First-principles data

crystal	symmetry	system	method	remark	electron effective mass [m_e]
CsLiSnCl6	P312, trigonal	-	r2SCAN	-	1.25
YAuOS	Cmme, orthorhombic	-	PBEsol	-	1.19
BaSrCa2Zn2Te6	Amm2, orthorhombic	-	r2SCAN+D3(BJ)	-	0.37
ScCu2GaO4	P-3m1, trigonal	-	AM05	-	0.46
MgZn2Sc2O6	R3m, rhombohedral	-	PBEsol+U	-	0.78
In2GaAl2Sb5	Imm2	-	SCAN+rVV10	-	0.04
Al2GaBAs4	Pmm2, orthorhombic	-	PBEsol+D4	doubtful	0.21
KNaPH	P3m1, trigonal	-	r2SCAN+D3(BJ)-ATM	-	0.32
YFClI	R3m, rhombohedral	-	rVV10	-	0.85
GaAlS2	Pnma	-	r2SCAN	-	0.53
Rb2LiAlH6	P-3m1	-	PBEsol+D3(BJ)	-	0.42
Na3CdH5	I4/mcm, tetragonal	-	r2SCAN	-	0.60
SrCO3	Imm2, orthorhombic	-	PBEsol	-	0.60
Cs3PS3	R3m, rhombohedral	-	MS0	-	0.88
CuAgCdSiSe2Te2	P1, triclinic	-	PBEsol	doubtful: the gap is so narrow that the bands may be inverted	0.05
TlNaCdSnS4	I-4, tetragonal	-	MS0	-	0.65
Sr2PdPtH8	C2/m, monoclinic	-	r2SCAN+D3(BJ)	-	0.32
BaAg2GeS2Te2	C2, monoclinic	-	r2SCAN	-	0.56
CdZn2S3	P3m1	+2.4% biaxial strain in the (11-20) plane, other dimensions held	GLLB-SC	-	0.18
CaInSCl	R3m	-	r2SCAN+rVV10	-	0.93
NbPtGa	F-43m, cubic	-	MS-PBEl	-	0.14
NaRhS2	R-3m, rhombohedral	-	BLYP	-	0.37
ZrSnPtS6	P3m1	-	r2SCAN+D3(BJ)	-	0.59
ZnSnTeO6	P312, trigonal	-	r2SCAN	-	0.26
In3AlAs2Sb2	Cmm2, orthorhombic	-	mBJ	-	0.06
In2Ga2BN5	I-4m2, tetragonal	-	TASK	-	0.17
TiPt2S6	C2/m, monoclinic	-	r2SCAN+D3(BJ)	doubtful	0.52
B3PN2	Cmcm, orthorhombic	-	r2SCAN	doubtful: the cells may differ in a second way, such as a distortion that only some of them made, so their differences needn't come from the stated change	0.62
MgGa2S2Te2	C2	-	PBEsol	-	0.23
GaSbTa2O8	P2, monoclinic	-	r2SCAN	doubtful	1.71
Ag2AlGaSSe3	P1, triclinic	-	HSE06	-	0.16
Rb3AsSe4	I-43m, cubic	-	r2SCAN	-	0.76